1. AgCdInS3 (106) (I-42d): r²SCAN+rVV10 surface formation energy 0.63 J m-2
2. Hf3CN2 (010) (Immm): DFT (r2SCAN) surface formation energy 1.79 J m-2
3. BiGa3Se2 (I4/mmm), (110) surface: RPBE (remark: perhaps lowered by a distortion) surface formation energy 0.04 J m-2
4. Ag7Cd (111) (Fm-3m): DFT (r2SCAN) surface formation energy 0.89 J m-2
5. Pr5Eu (100) (Cmmm): DFT (r2SCAN) surface formation energy 0.78 J m-2
6. YPt2Sn (21-30) (P63/mmc): r²SCAN+rVV10 surface formation energy 1.67 J m-2
7. Ta4Mo3Ir (Pmmm), (112) surface: DFT (r2SCAN) surface formation energy 2.90 J m-2
8. Ni2CrSe4 (10-1) (Cm): DFT (r2SCAN) surface formation energy 0.58 J m-2
9. β-Rh2As (112): DFT-PBEsol surface formation energy 1.62 J m-2
10. AgCuCdSiTe4 (103) (I-4): r²SCAN+rVV10 surface formation energy 0.47 J m-2
11. Sr2SiTe2Se2 (10-1) (P21/m): DFT (r2SCAN) surface formation energy 0.22 J m-2
12. GaAlSbAs (01-15) (R3m): r²SCAN+rVV10 surface formation energy 0.89 J m-2
13. Mg2PtGe (11-20) (P63/mmc): DFT (r2SCAN) surface formation energy 0.97 J m-2
14. RuAsSe (010) (P21/c): DFT (r2SCAN) surface formation energy 1.19 J m-2
15. Hf2Ag (107) (I4/mmm): DFT-PBEsol surface formation energy 1.86 J m-2
16. Ba3Rh4Sn4 (321) (I-43m): DFT (r2SCAN) surface formation energy 0.87 J m-2
17. Mg3WO6 (0001) (R3): DFT (r2SCAN) surface formation energy 1.03 J m-2
18. Ti4CoN2 (102) (C2/m): r²SCAN+rVV10 surface formation energy 1.88 J m-2
19. KFeF4 (110) (Cmcm): r²SCAN+U surface formation energy 0.43 J m-2
20. Ag2BeGeSe4 (110) (I-4): r²SCAN+rVV10 surface formation energy 0.70 J m-2
21. Sr2Pd4Zn5 (010) (Fmmm): DFT (r2SCAN) surface formation energy 0.96 J m-2
22. β-Mn-type Mo3Al2C (321): DFT (r2SCAN) surface formation energy 2.35 J m-2
23. Mn5Sn7 (321) (I4mm): DFT (r2SCAN) surface formation energy 0.76 J m-2
24. As2Se6S (C2/m), (101) surface: r²SCAN+D4 surface formation energy 0.32 J m-2